formula  case  functional  remark  binding energy to the surface (negative if bound) [eV]
(benzene)(1,3-cyclohexadiene)ruthenium adsorbed on hydroxylated monoclinic HfO2(-111), with 2.3 terminal OH and 2.3 bridging OH per nm²  0.76 intact molecules per nm²  r2SCAN+rVV10  not checked against measurements  -0.95
Hf(OMe)4 adsorbed on amorphous SiO2 with 4.1 Si-CH3 per nm²  0.69 intact molecules per nm²  RPBE-D3//r2SCAN+rVV10  not checked against measurements; one small patch, and a learned potential made the glass; counts from the monomer, though the vapour can be largely dimers  -0.48
Ru(acac)3 adsorbed on bare Mo(110)  coverage 0.65 per nm², intact  vdW-DF2  the same calculation in r2SCAN+rVV10 missed its lab check; partly dissociated, with a bond stretched by over 18%; at best metastable, as a reacted form is lower in r2SCAN+rVV10  -3.49
AlMe2Cl adsorbed on Si(100)-(2×1), with one OH and one H on each dimer, and every OH on the same side of the row  coverage 0.85 per nm², intact  ωB97M-V//r2SCAN+rVV10  not checked against measurements; counts from the monomer, though the vapour can be largely dimers  -1.66
SiMe(OMe)3 adsorbed on hydroxylated α-Al2O3(0001), with 15.3 bridging OH per nm²  0.73 intact molecules per nm²  HSE06-D3//r2SCAN+rVV10  not checked against measurements  -0.94
NH adsorbed on the Ru(0001)(2×2)-O surface with O in hcp hollows at 1/4 ML  0.99 intact molecules per nm²  vdW-DF2  not checked against measurements  -4.07